Within DFT (r2SCAN), Pt₂Re [No. 71] is found to have an enthalpy of formation of -0.11 eV/atom.
Within DFT (r2SCAN), ZnLi₂SiC₂ [No. 122] is found to have a mean atomic volume of 9.3 A^3/atom.
Ti₃Fe₂O₈ [No. 96] was studied in r2SCAN+U, where its highest magnetic moment on any atom equals 3.32 μ_B, its J_s equals 0.00 T and its min(E_non-FM) − E_FM equals -4 meV per magnetic atom.
Within DFT (r2SCAN), Be₇ScY [No. 166] is found to have a mean atomic volume of 12.1 A^3/atom.
Mn9Pt2B8 [I-4m2] was studied in DFT (r2SCAN), where its net magnetic moment μ equals 0.82 μB/atom.
B2ONH [C2/m] was studied in r2SCAN+rVV10, where its density equals 1.77 g/cc, its ΔE vs. competing phases equals 90 meV/atom and its cohesive energy of the solid equals 5.88 eV/atom.
Within r2SCAN+rVV10, Pd₆Ge₂Bi [No. 62] is found to have a mean atomic volume of 16.0 A^3/atom.
Within DFT (r2SCAN), sodium arsenide (Na₃As) [No. 185] is found to have a r2SCAN high-frequency relative permittivity of 7.42.
Within hybrid DFT (HSE06), Ta₄Cu₂O₁₁ [No. 15] is found to have a mean atomic volume of 12.2 A^3/atom.
RbTa7Mo2N10 [P63/mmc] was studied in r2SCAN+rVV10, where its B_0 equals 301 GPa.
NaBa2AgTe2F2 [P-4m2] was studied in hybrid DFT (HSE06), where its computed bandgap equals 2.76 eV.
ordered ZnSe₀.₁₂₅S₀.₈₇₅ [No. 6] was studied in r2SCAN+rVV10, where its density equals 4.35 g/cc, its ΔE vs. competing phases equals 7 meV/atom and its cohesive energy of the solid equals 3.30 eV/atom.
Within DFT (r2SCAN), a (111̄)-oriented AlZn₇Cu₁₆BiSi₇Te₃₂ surface [No. 8] is found to have a surface energy σ of 0.33 J m-2.
Within r2SCAN+rVV10, Ta₂Cs₂Te₃S₃ [No. 5] is found to have a net magnetic moment μ of 0.00 μB/atom.
The (010) surface of Ti5Re2O14 [P21/c] was studied in DFT (r2SCAN), where its surface energy σ equals 1.24 J m-2.
Y5IrSn3 [Pnma] was studied in DFT (r2SCAN), where its density equals 6.85 g/cc, its ΔE vs. competing phases equals -22 meV/atom, its cohesive energy of the solid equals 5.07 eV/atom and its D(E_F) equals 0.32 per eV per atom.